hexagonal CoNi2Ti [P63/mmc, No. 194]
functional: r²SCAN
r2SCAN-calculated anisotropy field Ba: 2.6 T
magnetic hardness parameter κ (r2SCAN): 2.42
BH_max limit from the r2SCAN functional: 9 kJ/m³
r²SCAN-calculated μ_0M_s: 0.22 T

tetragonal FeNi2Pt [I-4m2, No. 119]
functional: r²SCAN
r2SCAN-calculated anisotropy field Ba: 5.2 T
magnetic hardness parameter κ (r2SCAN): 1.49
BH_max limit from the r2SCAN functional: 275 kJ/m³
r²SCAN-calculated μ_0M_s: 1.18 T